First-principles data

crystal  system  theory  remark  result
S_i at the asymmetric 70° GB (10 -6 -4 1)/(8 -6 -2 -9), hcp Ru  MLIP stability rank 2/76 (rank 1 most stable), solute coverage 0.99 atoms/nm²  LAK + Landauer transport  the same calculation in r2SCAN missed its lab check on pure metals' clean boundaries; the solute changed the boundary's structure  increase in resistance-area product over the clean boundary 0.034 fΩ m²; resistance–area product (RA) 0.799 fΩ m²; mean electron reflection probability for incidence from the (10 -6 -4 1) grain 53.0 %; mean electron reflection probability for incidence from the (8 -6 -2 -9) grain 58.6 %; ballistic Landauer conductance per unit area 0.6981 ×10¹⁵ S/m²
interstitial O at the asymmetric 48.9° grain boundary (1 -4 0)/(-10 -2 7) (Σ51) in bcc Mo  site ranked 10 of 121 from the most stable by a learned potential, 0.81 solute atoms per nm²  r2SCAN + Landauer transport  this method missed its lab check on pure metals' clean boundaries; the solute changed the boundary's structure  increase in resistance-area product over the clean boundary 0.015 fΩ m²; resistance–area product (RA) 1.03 fΩ m²; mean electron reflection probability for incidence from the (1 -4 0) grain 56.7 %; mean electron reflection probability for incidence from the (-10 -2 7) grain 54.5 %; ballistic Landauer conductance per unit area 0.5382 ×10¹⁵ S/m²